Relaxed structures from a DFT study of the reaction Mo((CH3)3CN)2Cl2* → Mo((CH3)3CN)Cl2* + (CH3)3CN* on Mo(110) precovered with 9.1 CO per nm²

They can include metastable forms and reference structures, such as a clean host or a free molecule. Learned potentials proposed many of the starting structures, and made any amorphous part.

A slab (C16Mo100O16), relaxed in rev-vdW-DF2 with the first 50 atoms held:
132
Lattice="13.6343 0 0 -4.5448 12.8545 0 0 0 27.5" pbc="T T F"
Mo 0 0 6
Mo 2.727 0 6
Mo 5.454 0 6
Mo 8.181 0 6
Mo 10.907 0 6
Mo -0.909 2.571 6
Mo 1.818 2.571 6
Mo 4.545 2.571 6
Mo 7.272 2.571 6
Mo 9.998 2.571 6
Mo -1.818 5.142 6
Mo 0.909 5.142 6
Mo 3.636 5.142 6
Mo 6.363 5.142 6
Mo 9.089 5.142 6
Mo -2.727 7.713 6
Mo 0 7.713 6
Mo 2.727 7.713 6
Mo 5.454 7.713 6
Mo 8.181 7.713 6
Mo -3.636 10.284 6
Mo -0.909 10.284 6
Mo 1.818 10.284 6
Mo 4.545 10.284 6
Mo 7.272 10.284 6
Mo 0.909 1.286 8.226
Mo 3.636 1.286 8.226
Mo 6.363 1.286 8.226
Mo 9.089 1.286 8.226
Mo 11.816 1.286 8.226
Mo 0 3.856 8.226
Mo 2.727 3.856 8.226
Mo 5.454 3.856 8.226
Mo 8.181 3.856 8.226
Mo 10.907 3.856 8.226
Mo -0.909 6.427 8.226
Mo 1.818 6.427 8.226
Mo 4.545 6.427 8.226
Mo 7.272 6.427 8.226
Mo 9.999 6.427 8.226
Mo -1.818 8.998 8.226
Mo 0.909 8.998 8.226
Mo 3.636 8.998 8.226
Mo 6.363 8.998 8.226
Mo 9.089 8.998 8.226
Mo -2.727 11.569 8.226
Mo 0 11.569 8.226
Mo 2.727 11.569 8.226
Mo 5.454 11.569 8.226
Mo 8.181 11.569 8.226
Mo 5.465 0.006 10.438
Mo 8.191 0.008 10.449
Mo 13.63 0.003 10.445
Mo 4.533 2.545 10.434
Mo 10.009 2.588 10.424
Mo 0.905 5.142 10.448
Mo 6.364 5.126 10.441
Mo -1.791 5.16 10.427
Mo -2.703 7.738 10.423
Mo 2.731 7.705 10.443
Mo 8.187 7.717 10.38
Mo -0.921 10.278 10.434
Mo 7.235 10.271 10.421
Mo 10.904 0.012 10.473
Mo 1.801 2.571 10.461
Mo 7.266 2.586 10.474
Mo 12.709 2.564 10.467
Mo 3.637 5.129 10.481
Mo 9.087 5.145 10.468
Mo 0.033 7.713 10.465
Mo 5.431 7.702 10.486
Mo -3.646 10.31 10.455
Mo 1.821 10.262 10.46
Mo 4.548 10.293 10.466
Mo -1.812 12.839 10.466
Mo 2.659 11.548 12.546
Mo 0.916 1.267 12.588
Mo 3.634 1.258 12.598
Mo 9.081 1.328 12.587
Mo 11.83 1.31 12.611
Mo 2.771 3.81 12.588
Mo 8.195 3.845 12.595
Mo 4.562 6.4 12.592
Mo -1.809 8.989 12.587
Mo 0.881 9.026 12.591
Mo 9.111 9.047 12.625
Mo -2.733 11.553 12.634
Mo 6.326 1.298 12.682
Mo 5.459 3.807 12.673
Mo 10.87 3.774 12.686
Mo -0.941 6.449 12.681
Mo 7.235 6.376 12.695
Mo 9.952 6.355 12.661
Mo 6.414 9.008 12.69
Mo -0.045 11.56 12.665
Mo 8.178 11.66 12.664
Mo -0.005 3.853 12.783
Mo 1.832 6.425 12.777
Mo 3.644 8.991 12.799
Mo 5.479 11.597 12.774
C 7.638 0.365 13.915
C 6.436 5.197 14.088
C 9.009 12.639 14.244
C 10.468 2.608 14.303
C 1.157 3.01 14.253
C 2.927 5.582 14.288
C 10.069 9.743 14.277
C 2.554 9.888 14.28
C -1.849 7.165 14.352
C 7.405 8.339 14.358
C -0.87 12.32 14.372
O 4.193 12.76 14.406
C -0.877 4.49 14.514
C 9.386 5.572 14.457
C 1.01 7.206 14.46
C 4.518 8.285 14.49
C 6.422 11.051 14.502
O 5.975 4.345 14.853
O 0.185 0.134 15.343
O 1.618 2.761 15.311
O -3.178 10.079 15.338
O 2.165 10.222 15.342
O 10.364 2.179 15.397
O 3.292 5.289 15.367
O -1.183 12.676 15.444
O -2.083 7.426 15.469
O 7.679 8.136 15.477
O -1.14 4.632 15.639
O 9.186 5.252 15.56
O 0.798 7.539 15.557
O 4.748 7.976 15.589
O 6.673 10.939 15.634
